orthorhombic ordered Mg₀.₅Zn₀.₅O [#26], Ir_Zn, chemically ordered alloy | DFT-HSE06 | zero phonon line (electron capture at charge +2): 2.16 eV | relaxation energy (electron capture at charge +2): 1.13 eV | mean phonon energy (electron capture at charge +2): 77 meV | lower bound on the Huang Rhys factor (electron capture at charge +2): 14.7 | classical barrier to nonradiative capture (electron capture at charge +2): 0.23 eV | emission peak if radiative (electron capture at charge +2): 1.03 eV
cubic Sc₂O₃ [#206], Pd_Sc, Wyckoff 8a site, 6-fold coordinated by O, mean neighbour distance 2.12 Å | r2SCAN with HSE06 band edges | zero phonon line (electron capture at charge 0): 2.87 eV | relaxation energy (electron capture at charge 0): 1.25 eV | mean phonon energy (electron capture at charge 0): 66 meV | lower bound on the Huang Rhys factor (electron capture at charge 0): 18.8 | classical barrier to nonradiative capture (electron capture at charge 0): 0.52 eV | emission width at 300 K (electron capture at charge 0): 0.73 eV
ferroelectric LiTaO3 [R3c], Gd on Ta's site | r2SCAN with HSE06 band edges | zero phonon line (electron capture at charge +2): 3.94 eV | relaxation energy (electron capture at charge +2): 3.34 eV | mean phonon energy (electron capture at charge +2): 46 meV | lower bound on the Huang Rhys factor (electron capture at charge +2): 73.0 | classical barrier to nonradiative capture (electron capture at charge +2): 0.03 eV
monoclinic Al₇BN₈ [#8], Fe_B, chemically ordered alloy | DFT-HSE06 (remark: this method missed its lab check on levels) | zero phonon line (hole capture at charge -1): 2.79 eV | relaxation energy (hole capture at charge -1): 0.73 eV | mean phonon energy (hole capture at charge -1): 84 meV | lower bound on the Huang Rhys factor (hole capture at charge -1): 8.7 | classical barrier to nonradiative capture (hole capture at charge -1): 1.44 eV | emission peak if radiative (hole capture at charge -1): 2.06 eV
ordered Hf₀.₅Zr₀.₅O₂ [#4], Mn_Zr, chemically ordered alloy | DD-RSH-CAM (remark: this method missed its lab check on levels) | zero phonon line (electron capture at charge -1): 3.86 eV | relaxation energy (electron capture at charge -1): 1.66 eV | mean phonon energy (electron capture at charge -1): 70 meV | lower bound on the Huang Rhys factor (electron capture at charge -1): 23.6 | classical barrier to nonradiative capture (electron capture at charge -1): 0.73 eV | emission peak if radiative (electron capture at charge -1): 2.21 eV
rutile GeO₂ [#136], Coᵢ | DD-RSH-CAM (remark: a lower state may be missing; this method missed its lab check on levels) | zero phonon line (hole capture at charge +1): 4.66 eV | relaxation energy (hole capture at charge +1): 2.16 eV | mean phonon energy (hole capture at charge +1): 52 meV | lower bound on the Huang Rhys factor (hole capture at charge +1): 41.2 | classical barrier to nonradiative capture (hole capture at charge +1): 0.72 eV | emission peak if radiative (hole capture at charge +1): 2.50 eV
wurtzite CdSe [#186], Feᵢ | r2SCAN+rVV10 with HSE06 band edges (remark: a lower state may be missing) | zero phonon line (hole capture at charge +1): 1.02 eV | relaxation energy (hole capture at charge +1): 0.40 eV | mean phonon energy (hole capture at charge +1): 18 meV | lower bound on the Huang Rhys factor (hole capture at charge +1): 22.0 | classical barrier to nonradiative capture (hole capture at charge +1): 0.24 eV | emission width at 300 K (hole capture at charge +1): 0.34 eV
alpha-BeO, Rh_Be | r2SCAN with HSE06 band edges | zero phonon line (hole capture at charge -1): 5.47 eV | relaxation energy (hole capture at charge -1): 1.02 eV | mean phonon energy (hole capture at charge -1): 104 meV | lower bound on the Huang Rhys factor (hole capture at charge -1): 9.8 | classical barrier to nonradiative capture (hole capture at charge -1): 4.86 eV | emission width at 300 K (hole capture at charge -1): 0.78 eV